Calculated properties

| formula | symmetry | method | result |
|---|---|---|---|
| rhombohedral Gd₂Fe₁₇N₃ | R3̄m | r2SCAN meta-GGA | total magnetic moment per atom 1.39 Bohr magnetons per atom |
| orthorhombic MnFe₅Al₆ | Cmmm | r2SCAN meta-GGA | bulk modulus B_0 133 GPa |